Computed values

r2SCAN run on wurtzite magnesium telluride (P63mc), Br substitutional on Te, 1 in 18 finished: cell parameter a = 4.574 Å, c lattice constant = 7.453 Å, avg. dopant–NN distance (4 neighbors) = 2.812 Å, change in cell volume per atom = 0.088 %
PBEsol run on NbMo6 (R-3) (remark: without LO-TO splitting) finished: ω_max(Γ) = 249 1/cm
PET-OMAD-S (machine-learned potential) run on ScZrP2 (R-3m) finished: cell volume per atom = 18 Å3/atom
LDA run on ZrIn2 (I41/amd), (001) surface, 20.3 Å film (remark: doubtful: it includes the strain energy of another functional's geometry) finished: surface energy σ = 1.3 J/m²
r2SCAN run on Ti4NbN4 (I4/m), neutral Ti vacancy, 36-atom cell finished: near-Fermi-level density of states (DOS, window half-width ≈ 0.4 eV) = 0.434 states/eV per atom
HSE06 run on PdGa4Al (I4/mcm) (remark: doubtful) finished: near-Fermi-level density of states (DOS, window half-width ≈ 0.4 eV) = 0.212 states/eV per atom
PBEsol run on Zr3TiMoC5 (Cm), neutral C vacancy (site 2 of 5), 30-atom cell finished: near-Fermi-level density of states (DOS, window half-width ≈ 0.4 eV) = 0.333 states/eV per atom
LDA run on La2Cu4Ge3As (P4mm), Si substitutional on Ge (site 1 of 3), 1 in 9 (remark: doubtful: it includes the strain energy of another functional's geometry) finished: energy of substitution = -0.1 eV
HSE06 run on Sc3GeTe2 (C2/c), Sb substitutional on Ge, 1 in 6 (remark: doubtful: it includes the strain energy of another functional's geometry) finished: energy of substitution = -0.1 eV
DD-r2SCANH run on Fr2NiH3F (Fmm2) finished: theoretical VBM–CBM gap = 4.9 eV
MACE-MPA-0 (machine-learned potential) run on CaRuRhC2 (I-4m2), Pd substitutional on Ru, 1 in 5 finished: energy of substitution = 1.0 eV
HSE06 run on Y4IrTe3 (Cmmm), La substitutional on Y (next to 2 Ir and 4 Te), 1 in 16 finished: energy of substitution = -0.4 eV
RS-DDH run on Ca3GeN3 (R-3) (remark: doubtful) finished: theoretical widest DOS gap near the Fermi level EF = 1.492 eV
PET-OMat-S (machine-learned potential) run on ScHfNi (Pnma) finished: lowest Γ-point phonon frequency excluding acoustic modes (imaginary reported as negative) = 64.05 1/cm
r2SCAN run on VNi6Ge6 (P6/mmm) finished: near-Fermi-level density of states (DOS, window half-width ≈ 0.4 eV) = 0.477 states/eV per atom, spin polarisation near the Fermi level = -10.32 %, maximum local spin moment = 2.088 Bohr magnetons
HSEsol run on CdHg6Te7 (Cm), Se substitutional on Te (site 6 of 7), 1 in 21 finished: theoretical HOMO-LUMO energy gap ΔEHL = 0.070 eV